Simulation summary

clean α-Al₂O₃(0001) slab, surface Al atom (bonded to 3 O, and to O of the adsorbate; 0.4 Å above the adsorbate-free surface's top heavy atom) beside intact adsorbed AlMe2(OiPr), adsorbed at an areal density of 0.73/nm² | r2SCAN ΔSCF on r2SCAN+rVV10 geometries (remark: its lab check passed, but had no case like this; its calibration, in a metal, may not carry over; at best metastable, as a reacted form is lower) | core-level Al 2p3/2 binding energy (from the vacuum level of the adsorbate-free surface, calibrated to one measured line) 78.88 eV